compound  space group  case  method  remark  defect formation energy [eV]
TiW2Mo4Al  R-3m  neutral W antisite on the Ti site, supercell size: 32 atoms, reference: pure elements  MACE-MPA-0 (machine-learned potential)  -  0.30
Al2BAs3  I-4m2  neutral As antisite on the B site, supercell size: 30 atoms, reference: pure elements  LAK  doubtful: it includes the strain energy of another functional's geometry  0.60
coldwellite (Pd3Ag2S)  -  neutral Ag antisite on the Pd site, supercell size: 24 atoms, reference: pure elements  BLYP  doubtful: it includes the strain energy of another functional's geometry  1.01
Au2Zn2Al  P2/c  neutral Al antisite on the Zn site (12-fold site), supercell size: 30 atoms, reference: pure elements  BEEF-vdW  -  -0.31
AgCuNiSn  R-3m  neutral Sn vacancy (next to 2 Cu and 6 Ni), supercell size: 32 atoms, reference: pure elements  r²SCAN  -  1.01
La3AuAl3Si2  P31m  neutral Al antisite on the Si site, supercell size: 27 atoms, reference: pure elements  PBEsol  -  0.70
Ti6VMoC4  R3m  neutral C vacancy (next to 1 Mo, 4 Ti and 1 V), supercell size: 24 atoms, reference: pure elements  PBEsol  -  2.57
Sn2SSe3  Pmn2_1  neutral Se antisite on the S site, supercell size: 24 atoms, reference: pure elements  vdW-DF  doubtful: it includes the strain energy of another functional's geometry  0.35
W2SSe3  Imm2  neutral Se vacancy (site 3 of 3), 24-atom cell, from the pure elements  rev-vdW-DF2  doubtful: it includes the strain energy of another functional's geometry  2.92
RaHfS3  Amm2  neutral O interstitial defect, supercell size: 30 atoms, reference: pure elements  r²SCAN  doubtful: it includes the strain energy of another functional's geometry  -1.04
Pb7S5Se2  I4/mmm  neutral S-on-Se antisite, 28-atom cell, from the pure elements  LDA  -  -0.21
Sb2SSeTe  P1  neutral Se vacancy (site 1 of 3), supercell size: 30 atoms, reference: pure elements  MACE-MPA-0+D3(BJ) (machine-learned potential)  -  1.28
Sc2PdAu  P4/mmm  neutral Pd vacancy, supercell size: 32 atoms, reference: pure elements  r²SCAN  -  2.24
SrLaIn  P63/mmc  neutral La-on-In antisite, 36-atom cell, from the pure elements  r²SCAN  -  3.05
Ga6P4SbAs  C222  neutral As-on-P antisite (site 2 of 2), 48-atom cell, from the pure elements  PET-OMAD-S (machine-learned potential)  -  0.13
Sn5Ge7  P2  neutral Sn vacancy (site 2 of 4), tin-rich, 24 atoms/cell  r²SCAN  -  2.61
Lu5Ga3O  Fmmm  neutral Ga vacancy (14-fold site), supercell size: 36 atoms, reference: pure elements  r²SCAN  -  3.72
ZrSnPt3Se10  P3m1  neutral Pt vacancy (site 2 of 3), supercell size: 45 atoms, reference: pure elements  rMS-RPBEl  doubtful: it includes the strain energy of another functional's geometry  3.63
Ti8CO4  P-4m2  neutral Ti vacancy (next to 3 O), supercell size: 26 atoms, reference: pure elements  PBEsol  -  1.87
CaHfCu4Al2  P-6m2  neutral Ca antisite on the Hf site, supercell size: 32 atoms, reference: pure elements  HSE06  doubtful: it includes the strain energy of another functional's geometry  1.17
Bi2Sb2SeTe5  C2/m  neutral Sb antisite on the Te site (next to 3 Bi), supercell size: 40 atoms, reference: pure elements  HSE06+D3(BJ)  doubtful: it includes the strain energy of another functional's geometry  1.29
Hf3CrCo8  R3m  neutral Hf vacancy (next to 12 Co, 3 Cr and 1 Hf), supercell size: 36 atoms, reference: pure elements  r²SCAN  -  3.84
Ru2IrCuAl4  P4/mmm  neutral Cu-on-Ru antisite (site 2 of 2), 32-atom cell, from the pure elements  r²SCAN  -  1.53
Hf2PtSe4Te2  -  neutral Te vacancy (next to 3 Hf) in a sheet, supercell size: 27 atoms, reference: pure elements  WC  doubtful: it includes the strain energy of another functional's geometry  1.85
Ti2WCu  P4/mmm  neutral W vacancy, supercell size: 32 atoms, reference: pure elements  r²SCAN+D3(BJ)-ATM  -  2.10
half-Heusler MgPtSn  -  neutral Pt vacancy, supercell size: 24 atoms, reference: pure elements  optB86b-vdW  doubtful: it includes the strain energy of another functional's geometry  2.18
Hf2Zr4CN5  Pmmm  neutral C antisite on the N site (site 2 of 3), supercell size: 48 atoms, reference: pure elements  PBEsol  -  1.76
Ca5Cu2In  Fmmm  neutral Ca vacancy (9-fold site), supercell size: 32 atoms, reference: pure elements  r²SCAN  -  1.78
Ga5AlP3Sb3  Pmm2  neutral P vacancy (site 3 of 3), supercell size: 24 atoms, reference: pure elements  r²SCAN+D4  doubtful: it includes the strain energy of another functional's geometry  3.57
Ba2Pt4NiGe3  P-4m2  neutral Ge vacancy (4-fold site), supercell size: 30 atoms, reference: pure elements  optB88-vdW  doubtful: it includes the strain energy of another functional's geometry  1.43
Si7C4Ge3  P1  neutral Si vacancy (site 5 of 7), supercell size: 28 atoms, reference: pure elements  LDA  doubtful: it includes the strain energy of another functional's geometry  1.54
Cd2Zn5S6Se  R3m  neutral Zn vacancy (site 2 of 5), supercell size: 42 atoms, reference: pure elements  LDA  doubtful: it includes the strain energy of another functional's geometry  4.16